| compound | symmetry | system | functional | result | observed |
|---|---|---|---|---|---|
| CuSb$_{2}$ | Pnnm | - | r2SCAN+rVV10 | volume per atom 22.8 Å³ per atom | - |
| silver antimonate | F$\bar{4}$3m | - | r2SCANh | calculated electronic band gap 1.78 eV | AgSbO3 (phase not stated): band gap = 2.58 eV |
| FeRu$_{2}$ | Cmcm | - | r²SCAN | rigidity modulus 138 GPa; elastic modulus (E) 350 GPa | - |
| RuSbTe$_{4}$ | P2/m | - | r2SCAN+rVV10 | volume per atom 27.6 Å³ per atom | - |
| SrCo2GeO6 | C2/c | - | r2SCAN+U | calculated electronic band gap 3.38 eV | - |
| GeS$_{3}$ | Pnma | - | r2SCAN+rVV10 | density 2.58 g cm⁻³; decomposition energy (negative if stable) 64 meV atom⁻¹; atomisation energy per atom 3.56 eV per atom | GeS3 (amorphous): density = 2.5 g/cm³ |
| ScRe$_{3}$Fe$_{8}$Be$_{4}$ | Pm$\bar{3}$m | - | r²SCAN | volume per atom 12.0 Å³ per atom | - |
| V(AsO$_{4}$)F | Pnma | - | r2SCAN+U+rVV10 | density 3.95 g cm⁻³; decomposition energy (negative if stable) 13 meV atom⁻¹ | - |
| ZrTi$_{3}$CrMn$_{3}$Fe$_{4}$ | R3m | u: 5.6, double counting: fixed, bands: pbesol, kelvin: 600 | PBEsol+DMFT at 600 K with U = 5.6 eV and a fixed double counting | minimum of the magnetic-ion character at the VBM and at the CBM (DMFT, 0 if gapless or if the gap is set by a wide band) 0.00 % | - |
| RbAg$_{2}$F$_{4}$ | Fddd | - | r²SCAN | volume per atom 17.6 Å³ per atom | - |
| SrMnO$_{2}$ | Pna2$_{1}$ | - | r²SCAN | largest altermagnetic band splitting 0.05 eV; mean altermagnetic band splitting 0.008 eV; E(lowest non-altermagnetic order) − E(lowest altermagnetic order) 17.0 meV per magnetic atom | - |
| Cr5B2 | I4/mcm | - | r²SCAN | enthalpy of formation -0.06 eV per atom | - |
| AlO(NO$_{3}$) | Cmcm | - | r2SCAN+rVV10 | enthalpy of formation -1.44 eV per atom | - |
| MnP-type ferrous sulfide | - | - | r2SCAN+rVV10 | bulk modulus 90 GPa | bulk modulus = 35 GPa (MnP type, single crystal, 298 K, high-pressure phase, fitted to 3.6-6.4 GPa data, DAC XRD compression) |
| CoIrO$_{3}$ | P$\bar{4}$2$_{1}$m | - | r2SCAN+U | enthalpy of formation -0.97 eV per atom | - |
| Fe7Co3Al10 | P2/m | (106) surface | GGA-PBEsol | work function 4.71 eV | - |
| FeP3N6 | I-42d | - | r2SCAN+rVV10 | enthalpy of formation -0.43 eV per atom | - |
| Ti$_{4}$O$_{5}$ | I4/m | (310) slab | r²SCAN | work function 2.15 eV | - |
| VB$_{2}$O$_{4}$ | P2$_{1}$ | - | r2SCAN+U | maximum local magnetic moment 2.23 μ_B; saturation magnetization 0.00 T; E(lowest non-FM order) − E(FM) -15 meV per magnetic atom | - |
| copper chromate | Cmcm | - | r2SCAN+U | volume per atom 11.6 Å³ per atom | - |
| Sn$_{2}$BiF | P3m1 | - | r2SCAN+rVV10 | volume per atom 29.5 Å³ per atom | - |
| Co2Pt3 | P4132 | - | r²SCAN | density 16.98 g cm⁻³; decomposition energy (negative if stable) 63 meV atom⁻¹; atomisation energy per atom 5.38 eV per atom; Fermi-level density of states 0.98 per eV per atom | - |
| Ba2CoAs2 | Ibam | - | r²SCAN | total magnetic moment per atom 0.00 μB per atom | - |
| Pb$_{2}$AlOsO$_{6}$ | Fm$\bar{3}$m | (100) slab | r²SCAN | surface energy 0.97 J m⁻² | - |